Simulation summary

formula  space group  system  functional  remark  result
HgZn4SSe4  R3m  +0.5% biaxial strain in the (10-10) plane  Stillinger-Weber (force field)  -  strain energy 0.384 meV atom⁻¹; avg. in-plane stress (+ = tension) 0.529 GPa
Na2Li4AcScP4  C2/m  -  r2SCAN+rVV10  doubtful: it includes the strain energy of another functional's geometry  formation energy referenced to the P-3m1 phases of NaLi2AcP2 and NaLi2ScP2 53.49 meV atom⁻¹